Simulation summary

According to r2SCAN on r2SCAN+rVV10 geometries, one NO molecule in amorphous silicon nitride with 20 at.% incorporated H (SiN:H, simulated as Si44N62H26) (guest in the most stable position of one cell, its centre 2.05 Å from the nearest atom of the empty glass, nearest guest–host pair N–H at 2.15 Å) (remark: not checked against measurements; the glass is a bond-switching model; the search can miss sites where the gas takes an electron or reacts) has an E(host + dissolved gas) − E(host) − E(free gas) of 0.23 eV.
At the r2SCAN+rVV10 level, a single platinum atom on the (110) face of tungsten shows a closest W separation at the energetically most favourable adsorption site of 2.52 angstrom, an adatom z coordinate at its ground-state site, with the clean surface's topmost atom at z = 0 of 1.90 angstrom, a Bader charge in the most favourable adsorption site of -0.81 e and an adatom local spin magnetic moment, magnitude, by Hirshfeld analysis at the energetically most favourable site of 0.00 μB.
At the r2SCAN+rVV10 level, a shorted FeCAP made of (111)-oriented Pca21 Hf0.5Zr0.5O2 and Ru(0001) electrodes (6 cation planes thick, ordered alloy, at -1% biaxial strain, hcp Ru strained to fit the film, abrupt single-domain model, polarization counted from cubic fluorite) (remark: the same calculation in HSE06 missed its lab check) shows a φ_Bn at the interface where P points from the electrode into the film of 1.81 eV, an electron barrier height for polarization directed toward the interface of 2.04 eV, a hole barrier height for polarization directed away from the interface of 2.80 eV and a Φ_p (P pointing toward the interface) of 2.57 eV.
According to r2SCAN+rVV10, HfO2 in the tetragonal P42/nmc phase with 37.5% cerium substitution on the cation sublattice (zero stress, one Hf20Ce12O64 special quasirandom structure (SQS)) (remark: not checked against measurements; the tetragonal cell is distorted, and is tetragonal only on average) has an average high-frequency dielectric constant ε_∞ of 5.60.
According to LAK + defect scattering theory, off-center O on the Si site in tetragonal W5Si3 (space group #140) (Si at the 8h position) (remark: not checked against measurements; spin-orbit coupling would change it; another form has nearly the same energy) has an average residual resistivity per at.% over crystal directions, dilute limit of 37.5 μΩ cm per at.%.
According to rev-vdW-DF2, CH4 adsorbed on Pt(111) (remark: this method missed its lab check on binding energies) has an adsorption Gibbs free energy ΔG_ads(T, p) at T = 200 °C and p = 10 Pa, harmonic approximation of 0.67 eV, an adsorption Gibbs free energy ΔG_ads(T, p) at T = 300 °C and p = 10 Pa, harmonic approximation of 0.82 eV and an adsorption Gibbs free energy ΔG_ads(T, p) at T = 400 °C and p = 10 Pa, harmonic approximation of 0.98 eV.
According to r2SCAN ΔSCF on HSE06 geometries, a Si atom (bonded to 1 O at 1.65 Å and 3 C at 1.87 to 1.91 Å; 0.7 Å into the 4H-SiC from the interface at the Si face (0001) of 4H-SiC) in a stack of SiO2 on the polar faces of 4H-SiC (model 4) (remark: atoms' shifts narrowly missed their lab check; one small model of the interface; the frozen core made Si's shifts 12% too large in test molecules) has a Si 2p CLS vs. mean BE inside 4H-SiC of 0.64 eV.
According to LDA, yttrium-doped Hf0.5Zr0.5O2, monoclinic P21/c polymorph, 12.5% cation-site substitution, 3.12% of O sites vacant as compensation (in-plane lattice fixed to the polar phase's (001) plane at +2% biaxial strain, most stable orientation of this phase, one Hf14Zr14Y4O62 special quasirandom structure) (remark: not checked against measurements) has a mean static dielectric constant at fixed strain of 18.0, a clamped out-of-plane static permittivity, with the long and twofold axes both in the film plane of 20.1, an average high-frequency dielectric constant ε_∞ of 4.96, a minimum principal static dielectric constant (clamped, constant strain) of 15.7, an intermediate principal static dielectric constant (strain-clamped) of 18.2 and a largest principal static relative permittivity ε^S of 20.1.
According to PBEsol, the band of the rock of CH2 bonded to C and N (mixed with the rock of CH3 bonded to C; rock of CH3 bonded to N; the higher in wavenumber of 2 such; one mode per cell) at the reacting site after the step O-H* + Hf(NEtMe)4 → O-Hf(NEtMe)3* + HNEtMe on dimerized Si(100)-(2×1) slab with one Si–OH and one Si–H bond per dimer (all Si–OH on the same side of the row) (simulation cell of 1.2 nm²) (remark: not checked against measurements; the product may have lower forms; rough, from few k-points) has an in-plane infrared intensity I_x + I_y per cell of 32 km/mol.
According to r2SCAN+rVV10, the reaction SiCl3* + H* → SiCl2* + HCl(g) (elimination from an adsorbed fragment; the group's Cl leaves with the other site's H, and its Si atom bonds to that site) at two bonded surface atoms (Ge-SiCl3 and Ge-H) on Si(110) slab with the remaining surface sites capped by H atoms (simulation cell of area 1.25 nm²) (remark: the saddle may be that of another motion) has a TS bond length of the new Cl-H bond of 1.34 angstrom, a TS bond length of the new Si-Ge bond of 3.43 angstrom, a saddle-point distance R(Si···Cl) of the bond broken in the reaction of 3.93 angstrom and a saddle-point distance R(Ge···H) of the bond broken in the reaction of 2.22 angstrom.
According to r2SCAN ΔSCF on r2SCAN+rVV10 geometries, a C atom (in C11H13Hf; bonded to 2 C and Hf, and to 2 Mo of the surface) of reacted HfCp2Me2 (split into C11H13Hf (on Mo) and CH3 (on Mo)) on clean Mo(110) (adsorbed at a surface density of 0.89 × 10¹⁴ per cm²) (remark: its lab check passed, but had no case like this; other products may be lower) has a C 1s core-electron binding energy (CEBE) from E_F on a scale anchored to one measured line of 284.12 eV.
According to B3LYP-D4/C-PCM, the first intermediate in the aqueous cleavage of the Si-N bond of Si(NH2)F2-N(SiH3)2 (a cluster model of silicon nitride) by F⁻ (3 further explicit waters, etchant at 1 mol/L, associative path; at this point: adduct) has a Si-N bond distance (bond to the leaving group) of 1.755 angstrom.
At the r2SCAN level, an O atom (bonded to 4 Zn; 3.51 Å from the defect) at interstitial H (charge -1; as H on metal; nearest metals Zn at 1.7 Å, Zn at 1.7 Å, Zn at 2.6 Å, Zn at 2.6 Å and Zn at 2.7 Å) in amorphous oxide of In and Zn in the atomic ratio 1:3 (remark: such values missed their lab check; a learned potential made the glass; usually not the lowest form at this charge) shows a ¹⁷O quadrupolar coupling constant C_Q of -2.71 MHz and a quadrupole asymmetry parameter η of 0.74.
According to r2SCAN+rVV10, BuSH adsorbed on TiN(111), with a full layer of NH in the places of the next N (coverage 1.08 × 10¹⁴ cm⁻², molecular state) (remark: not checked against measurements; an idealized termination) has an adsorption energy, defined as E(adsorbate/surface) − E(surface) − E(free adsorbate) of -0.61 eV.
At the scalar-relativistic ωB97M-V level, an isolated pair of neutral Sc and Kr atoms (lowest electronic state found, head-on collision, by centre-of-mass energy) (remark: not checked against measurements) shows an internuclear separation at closest approach for E = 1 eV of 2.413 angstrom, an internuclear separation at closest approach for E = 3 eV of 2.072 angstrom, an internuclear separation at closest approach for E = 10 eV of 1.727 angstrom, an internuclear separation at closest approach for E = 30 eV of 1.414 angstrom, an internuclear separation at closest approach for E = 100 eV of 1.080 angstrom and an internuclear separation at closest approach for E = 300 eV of 0.809 angstrom.
According to r2SCAN-D4//ωB97X-D3(BJ), NH2⁻ formation from BCl2(NH2) by gas-phase DEA with loss of neutral BCl2 (remark: not checked against measurements) has a thermochemical reaction threshold ΔE(0 K) of 4.92 eV.